Calculated properties

low-density amorphous InGaZnO<sub>4</sub> (5.24 g/cm³), In atom (neighbours O at 2.09, 2.12, 2.13, 2.16 and 2.26 Å; nearest metal In at 3.16 Å; 4.21 Å from the defect) at an O vacancy (charge +1; the missing O was bonded to 2 Ga and 1 Zn; nearest metals Ga at 1.8 Å, Ga at 1.8 Å, Zn at 2.2 Å, Ga at 3.2 Å and In at 3.4 Å) by r2SCAN (remark: a learned potential made the glass; this form is never the stable one in HSE06) → l = 0 component of the spin population in the atom's PAW augmentation sphere 0.004 electrons, spin-up minus spin-down p occupancy of the atom's PAW sphere 0.003 electrons, d contribution to the atomic spin moment inside the PAW sphere 0.001 electrons